First-principles data

GGA-PBE run on KHg2 (Imma), (110) surface, 6.7 Å film (remark: doubtful) finished: density of states N(E) averaged over approximately EF ± 0.2 eV = 0.547 states/eV per atom
PW91 run on CoNi3Si4, (100)-cut slab, roughly 8 angstroms thick, using the ordered phase's crystallographic axes, outermost silicon atoms replaced by tin finished: density of states N(E) averaged over approximately EF ± 0.2 eV = 0.390 states/eV per atom
GGA-PBEsol run on ZrWC2 (P-6m2) finished: density of states N(E) averaged over approximately EF ± 0.2 eV = 0.644 states/eV per atom, mean Fermi velocity ⟨vF⟩ = 3.094 10⁵ m/s
r²SCAN run on PtSeTe (P3m1), (11-20) surface, t_film = 11.8 Å finished: density of states N(E) averaged over approximately EF ± 0.2 eV = 0.364 states/eV per atom
PW91 run on MgAg2 (Cmcm) finished: density of states N(E) averaged over approximately EF ± 0.2 eV = 0.324 states/eV per atom
WC run on SrPtIn2 (Cmcm), (001) surface, t_film = 7.9 Å (remark: doubtful) finished: density of states N(E) averaged over approximately EF ± 0.2 eV = 0.742 states/eV per atom
r2SCAN+SOC run on Ti2AgCu (P4mm), (110) surface, t_film = 6.7 Å finished: density of states N(E) averaged over approximately EF ± 0.2 eV = 1.021 states/eV per atom
GGA-PBEsol run on Sc2Y (R-3m) finished: density of states N(E) averaged over approximately EF ± 0.2 eV = 1.641 states/eV per atom, mean Fermi velocity ⟨vF⟩ = 2.230 10⁵ m/s
LDA run on delafossite PdCoO2 (R-3m), (11-20) surface, t_film = 4.2 Å finished: density of states N(E) averaged over approximately EF ± 0.2 eV = 0.845 states/eV per atom
GGA-PBEsol run on Cu2GaAl2 (P3m1), (11-20) surface, t_film = 4.1 Å (remark: doubtful) finished: density of states N(E) averaged over approximately EF ± 0.2 eV = 0.330 states/eV per atom
GGA-PBE run on LiZn, (001)-cut slab, approx. thickness 7 Å, Ag instead of the outermost Li (remark: doubtful) finished: density of states N(E) averaged over approximately EF ± 0.2 eV = 0.378 states/eV per atom
GGA-PBE run on AuCuSn8 (C222), (100) surface, t_film = 10.0 Å finished: density of states N(E) averaged over approximately EF ± 0.2 eV = 0.472 states/eV per atom
GGA-PBE run on NbWMo (Fmm2), (010) surface, t_film = 4.5 Å finished: density of states N(E) averaged over approximately EF ± 0.2 eV = 1.037 states/eV per atom
GGA-PBE run on NiCuAl2 (P4/mmm) finished: density of states N(E) averaged over approximately EF ± 0.2 eV = 0.229 states/eV per atom
LDA run on NiZnAl4 (I422), (100) surface, t_film = 9.1 Å finished: density of states N(E) averaged over approximately EF ± 0.2 eV = 0.417 states/eV per atom
r²SCAN run on Zr2CO (P4/mmm) finished: density of states N(E) averaged over approximately EF ± 0.2 eV = 0.346 states/eV per atom, mean Fermi velocity ⟨vF⟩ = 7.784 10⁵ m/s